ordered In0.25Al0.75As (space group P-4m2, no. 115), neutral arsenic monovacancy (next to 2 Al and 2 In), 32-site supercell / PBE (remark: doubtful: the moment doesn't fit the electron count, so bands are partly filled on this k-mesh) / theoretical widest band gap in the vicinity of the Fermi level: 0.325 eV / theoretical highest occupied to lowest unoccupied eigenvalue gap: 0.000 eV
γ′-Cu3Al, (1 0 0)-oriented surface, 8.3-Å-thick slab / PET-OMAD-S (machine-learned potential) / specific surface energy: 1.50 J m⁻²
ReCoSi2 (space group P21, no. 4) / PBEsol / shortest interatomic distance d_min: 2.292 angstrom
fcc Ni, (0 0 1)-oriented surface, 8.7-Å-thick slab / PBE / magnetization M: 0.68 μB per atom
Zr2GeSiS2 (space group P-4m2, no. 115), neutral native germanium interstitial, 24-site supercell, all Δμ = 0 relative to the elemental phases / PET-OMat-S (machine-learned potential) / formation energy: 5.93 eV
CaCd2C3N6 (space group C2/m), (010) surface, 10.7 Å film / PBEsol / IP: 5.37 eV
ordered Sn0.5Ge0.5O2 (space group P2/c, no. 13), substitutional hydrogen impurity at the oxygen site (next to 1 Ge and 2 Sn), substitution level 1/16 / r²SCAN / ΔE_sub: 4.77 eV
ordered GaTe0.5Se0.5 (space group R3m, no. 160) / r2SCAN+D3(BJ) / mean atomic volume: 27.4 Å^3/atom
ordered Si0.5Ge0.5 (space group P-6m2, no. 187), (0001)-oriented surface, 6.5-Å-thick slab passivated with hydrogen / PBE (remark: doubtful: it includes the strain energy of another functional's geometry) / surface energy referenced to the bulk and molecular H2: 0.256 J m⁻²
V3AsP2 (space group Cmcm, no. 63) / WC (remark: doubtful: it includes the strain energy of another functional's geometry) / alloy formation enthalpy from the P63/mmc parent compounds VP and VAs: 8.134 meV per atom
2H-CuScO2 (space group P63/mmc, no. 194), (11-20)-oriented surface, 4.9-Å-thick slab / PBE / specific surface energy: 1.07 J m⁻²
ScZn2Te3H (space group P-6m2, no. 187), (11-20)-oriented surface, 9.7-Å-thick slab / PBEsol / IP: 4.83 eV
1T-HfS2, free-standing 2D crystal, 3 monolayers / PBE+D3(BJ) / cleavage energy: 0.43 J m⁻²
Al5Sb4Bi (space group I-4m2), Te substituting for Bi, 1 in 5 / PBEsol (remark: doubtful: it includes the strain energy of another functional's geometry) / ΔE_sub: -0.04 eV
NbPtSSe3 (space group P3m1, no. 156), neutral selenium on the sulfur site, 24-site supercell / PBE+D3(BJ) / N(E) within ~0.4 eV of EF: 0.445 states/eV per atom
LiRh2Si2 (space group P4/mbm, no. 127), neutral silicon monovacancy, 30-site supercell / r²SCAN / avg. 1NN radial relaxation around the defect (+ outward, − inward): -0.103 angstrom / largest displacement magnitude among host-lattice atoms: 0.604 angstrom